Simulation summary

CoSrSb₂S₅ [P2₁/c] was studied in r2SCAN, where its largest local moment equals 2.17 μ_B and its magnetic energy difference ΔE = E_other − EFM (lowest-energy other order) equals -158 meV per magnetic atom.
Within r2SCAN, Zr3Co3GaSi2 [Pnma] is found to have a shear modulus of elasticity of 87 GPa and an elastic modulus (E) of 219 GPa.
Within r2SCAN, Nb₃YC₃ [P4₂/mnm] is found to have a cell volume per atom of 14 Å^3/atom.
Within HSE06, Al2CS [P-3m1] is found to have a calculated direct gap Eg^dir of 4.03 eV.